First-principles data

* metathesis reaction ScCl₃(g) + SiH₃N(CH₃)₂(g) → Sc(N(CH₃)₂)Cl₂(g) + SiH₃Cl(g): collision-limit rate theory on r²SCAN-D4//ωB97X-D3(BJ) (remark: not checked against measurements; no saddle was found, and the real rate may be far lower; the pair may be trapped as a complex) log10 of an upper bound on the rate constant in cm³ molecule⁻¹ s⁻¹ (100 °C, high-pressure limit) -14.9, log10 of an upper bound on the rate constant in cm³ molecule⁻¹ s⁻¹ (200 °C, high-pressure limit) -13.9, log10 of an upper bound on the rate constant in cm³ molecule⁻¹ s⁻¹ (300 °C, high-pressure limit) -13.1, log10 of an upper bound on the rate constant in cm³ molecule⁻¹ s⁻¹ (400 °C, high-pressure limit) -12.6